[MACE-MPA-0 (machine-learned potential)] AuIn2Sb2 in Aea2, No. 41: lowest optical phonon at the zone centre (negative if imaginary) = 26.11 cm⁻¹
[MACE-MPA-0 (machine-learned potential)] KO6ScZr2 in Pmm2, No. 25 (remark: without LO-TO splitting): top optical phonon = 748 cm⁻¹
[SevenNet-0 (machine-learned potential)] HfO6Pb2Sn in P4/m, No. 83: bulk modulus = 157 GPa
[DFT-PBEsol] Ag2AsIPb in P3m1, No. 156, +0.75% biaxial strain parallel to (0001): lowest optical phonon at the zone centre (negative if imaginary) = 26.03 cm⁻¹
[DFT (LDA)] 14H-SiC in P3m1: calculated smallest direct gap = 2.964 eV [measured: SiC (cubic, F-43m): smallest direct gap = 6.0 eV (300 K)]
[DFT-PBE] Al2Y3 in P4_2/mnm, No. 136, ε_[001] = +1.2%, uniaxial: density of states within about 0.4 eV of the Fermi level = 1.187 states/eV per atom, energy relative to the unstrained cell = 0.694 meV/atom, uniaxial stress, positive in tension = 0.789 GPa
[DFT-PBE] ClIn2P in Pmn2_1, No. 31: calculated band gap = 0.47 eV
[RPBE+D3] K4BePAs in R3m, +2.25% shear strain between [1-100] and [0001]: mean electron mass = 0.30 electron masses
[DFT-PBE] cubic zinc selenide (remark: doubtful): static permittivity = 10.8 [measured: static permittivity = 9.12 (sphalerite, single crystal, clamped (constant strain))]
[DFT-PBEsol] CoFeNi in Imm2, No. 44: volume = 10.7 Å³ per atom
[DFT-r2SCAN] Ba2La2MnO6 in I4/mmm, No. 139 (remark: doubtful): density of states within about 0.4 eV of the Fermi level = 0.130 states/eV per atom, spin polarisation near the Fermi level = 24.75 %
[DFT-PBE] PtSi4Ta2W in Pm, No. 6, ε_[010] = -0.75%, uniaxial: longest distance from W to its first shell of neighbours = 2.628 Å, mean transverse strain = 0.355 %
[DFT-PBEsol] CdSe in P63mc, on the lattice of CdS: calculated band gap = 0.74 eV [measured: unstrained CdSe (hexagonal, P63mc): band gap = 1.74 eV]
[DFT-r2SCAN] GaO5Sr2V in Ima2, No. 46: net moment = 0.00 μB per atom
[CHGNet 0.3.0 (machine-learned potential)] LiPt2 in Fd-3m, No. 227: lowest optical phonon at the zone centre (negative if imaginary) = 23.08 cm⁻¹
[PET-MAD-S 1.6 (machine-learned potential)] AlGaIn4Sb6 in P3m1, No. 156, -0.8% biaxial strain parallel to (0001): volume = 32.7 Å³ per atom
[DFT-r2SCAN] AuLa2Mn3Si4 in P-4m2, No. 115 (remark: doubtful): energy of formation = -0.65 eV per atom
[DFT-PBEsol] HfSe8Sn3 in I-42m, No. 121, +1.5% biaxial strain parallel to (001): density of states within about 0.4 eV of the Fermi level = 0.323 states/eV per atom, energy relative to the unstrained cell = 4.264 meV/atom, mean in-plane stress, positive in tension = 1.792 GPa
[SevenNet-0 (machine-learned potential)] HfMgSe4Zn in C2/m, No. 12: bulk modulus = 34 GPa
[DFT-PBEsol] HfO8TiZr2 in C222, No. 21, ε_[100] = -2%, uniaxial (remark: doubtful): hole mass (harmonic mean over directions) = 3.055 m_e
[DFT-PBEsol] Ruddlesden-Popper strontium orthostannate in I4/mmm, No. 139: lowest optical phonon at the zone centre (negative if imaginary) = 81.20 cm⁻¹
[SCAN] gallium(II) sulfide, freestanding sheet, uniaxial Δa/a0 = +1.6%, with a the shortest lattice vector: ionization potential = 6.47 eV
[PBE+U] Ba2NiO6Te in R-3m, No. 166: largest spin moment on one atom = 1.770 μB
[DFT-PBE] Cd3MgTe4 in P3m1, No. 156: calculated band gap = 0.90 eV
[PBE+D3(BJ)] HfSnTe8Zr2 in Cm, No. 8: volume = 29.4 Å³ per atom
[DFT-PBEsol] Mo5N8W3 in P-3m1, No. 164, -3% biaxial strain parallel to (0001): volume = 9.5 Å³ per atom
[PET-OMat-S (machine-learned potential)] CdGeNSb in P3m1, No. 156, constrained to the CdTiNSb lattice (remark: without LO-TO splitting): top optical phonon = 626 cm⁻¹
[DFT-PBEsol] Al3As2Sb in Imm2, No. 44, ε_[100] = +0.8%, uniaxial: lowest optical phonon at the zone centre (negative if imaginary) = 71.66 cm⁻¹
[DFT-PBEsol] HfZr3O8 in P-4m2, +1.6% biaxial strain in the (110) plane: lattice constant a = 3.597 Å, lattice constant c = 10.50 Å, density = 7.092 g/cm³, mean distance to the nearest neighbour = 2.071 Å, shortest distance from Zr to its first shell of neighbours = 2.072 Å, longest distance from Zr to its first shell of neighbours = 2.073 Å
[PBE+U] rutile titanium dioxide: energy relative to the P3121 structure = -41.26 meV/atom
[PW91] GePt7Si in P3m1, No. 156 (remark: doubtful: it includes the strain energy of another functional's geometry): energy of formation = -0.23 eV per atom
[SevenNet-l3i5 (machine-learned potential)] C2N3Nb5 in R-3m, No. 166 (remark: without LO-TO splitting): top optical phonon = 615 cm⁻¹